Calculated properties

When a silicon-for-carbon substitution (Si_C) in V4AlC2P (space group P-6m2) (sublattice concentration 1/8) is calculated with HSE06, the density of states within about 0.4 eV of the Fermi energy is 0.316 states/eV per atom. When an iron-for-chromium substitution (Fe_Cr) (site 2 of 2) in MgCr4S8 (space group R-3m) (sublattice concentration 1/8) is calculated with LDA, the density of states within about 0.4 eV of the Fermi energy is 0.685 states/eV per atom, the spin polarization around the Fermi energy is 49.94 %, the net spin magnetisation per cell is 19.44 μ_B and the largest on-site spin moment is 2.651 μ_B.